DFT results

Calculations on ordered Sc0.5In0.5N (I4_1/amd) with DFT (PBEsol) yield a conduction-band effective mass of 0.21 m0.
With MACE-MPA-0 (machine-learned potential), we obtain for Ca3Cd8 (Im-3m) a modulus of rigidity (Hill average) of 15.71 GPa, a Hill-averaged Young's modulus of 41.39 GPa, an elastic tensor component C11 of 50.27 GPa, an elastic tensor component C12 of 31.62 GPa, an elastic tensor component C44 of 22.28 GPa and a ν (Hill average) of 0.318.
With rVV10, we obtain for the lead zinc telluride PbZnTe2 (P6_3mc) a computed bandgap energy of 0.42 eV.
With r2SCAN meta-GGA, we obtain for NbMoIr3Co3 intermetallic (Pm) a computed bandgap energy of 0.00 eV.
With PET-OMat-S (machine-learned potential), we obtain for Co3NiCu3Hg intermetallic (P-6m2) a cell volume per atom of 12.5 Å^3/atom.
With DFT (PBEsol), we obtain for Ta3Re7 intermetallic (P3m1) (remark: doubtful: the average over energy may be far from the value at the Fermi level itself, and can even change the other way) a mean density of states in a window of roughly ±0.2 eV centred on E_F of 0.920 states/eV per atom.
With r2SCAN meta-GGA, we obtain for the magnesium cadmium aluminum oxide MgCdAl4O8 (F-43m) a computed bandgap energy of 4.28 eV.
With DFT-LDA, we obtain for ordered Ta0.5Nb0.5Bi (Imm2) a D_calc of 13.08 g/cm3, an average nearest-neighbor distance of 2.834 Å, an a-axis lattice constant of 3.773 Å, a b of 3.793 Å, a c-axis length of 12.28 Å and an average Bi-site bond length (6 nearest neighbors) of 2.839 Å.
With PW91, we obtain for the zirconium tantalum tungsten carbide ZrTa2WC4 (Cmmm) (biaxially strained by +1% in the (010) plane) a computed bandgap energy of 0.00 eV.
With PBE+U, we obtain for the chromium cobalt copper oxide Cr3Co4CuO12 (Im-3) a magnetic moment per atom of 0.35 Bohr magnetons per atom.
Calculations on ordered Ta0.5Nb0.5N (P-6) with RPBE yield a mean density of states in a window of roughly ±0.4 eV centred on E_F of 0.135 states/eV per atom.
With DFT (PBEsol), we obtain for Co2Cu2InAl intermetallic (P-6m2) (remark: doubtful: it includes the strain energy of another functional's geometry) a formation enthalpy of 0.06 eV per atom.